Calculated properties

MgAu6Zn5 (space group #12) by optB88-vdW → electronic DOS in a window of about ±0.4 eV centered on the Fermi energy 0.241 states/eV per atom
SnSb11 (space group P3m1), Ge substituting for Sn, 1 in 4 by r2SCAN → ΔE_sub 0.3 eV
PbSnSe2 (space group #65) by HISS → calculated direct band gap 0.228 eV
V5S8 (space group #12), Bi substituting for vanadium (site 1 of 3), 1 in every 10 substituted by HSE06 → calculated largest energy gap near the Fermi level 0.432 eV, calculated gap between the highest occupied and lowest unoccupied levels 0.432 eV, total spin moment per cell 16 μB, maximum spin magnetic moment on a single atom 1.977 μB
Sr2AuN (space group #160), (11-20) facet, t_film = 3.8 Å by HSE06 → surface energy per unit area 0.5 J/m2
Sr2In3GaO8 (space group R-3m) by PBEsol → mean clamped-ion dielectric constant 4.204, mean long-wavelength refractive index 2.050
InGa2Al3Sb2P4 (space group #1) by r2SCAN → directional harmonic mean hole mass ⟨1/mh*⟩⁻¹ 0.321 m₀, ΔH_mix relative to InGa2Al3Sb6 (R3) and InGa2Al3P6 (R3) 44.14 meV/atom
ZrRhPdAl (space group #119), (100) facet, t_film = 4.1 Å by AM05 → electronic DOS in a window of about ±0.2 eV centered on the Fermi energy 0.622 states/eV per atom
tetragonal SiS2 (space group #122), Ni substituting for Si, 1 in every 8 substituted by HSE06 → calculated largest energy gap near the Fermi level 2.296 eV, calculated gap between the highest occupied and lowest unoccupied levels 0.997 eV, total spin moment per cell 2 μB, maximum spin magnetic moment on a single atom 1.127 μB
TaIr (space group #141), (101) facet, t_film = 10.6 Å by r2SCAN → electronic DOS in a window of about ±0.2 eV centered on the Fermi energy 0.720 states/eV per atom
Mo2SSeTe2 (space group #1) by r²SCAN+rVV10 → lattice constant a 3.394 Å, b-axis lattice constant 5.847 Å, unit cell dimension c 7.209 Å
Cd4AsSe2I (space group #82) by HLE17 (remark: doubtful) → directional harmonic mean hole mass ⟨1/mh*⟩⁻¹ 1.187 m₀
Sc6Cu5Zn (space group #65), (010) facet, t_film = 20.5 Å by r2SCAN → electronic DOS in a window of about ±0.2 eV centered on the Fermi energy 0.684 states/eV per atom
CrZrTaC3 (space group #44), (010) facet, t_film = 6.7 Å by PBEsol → surface energy per unit area 1.5 J/m2
TiNi3Al4 (space group #139), (100) facet, t_film = 3.9 Å by PBEsol → surface energy per unit area 1.9 J/m2
In2GaAl2As5 (space group #44), (010) facet, t_film = 8.3 Å by r2SCAN → surface energy per unit area 0.7 J/m2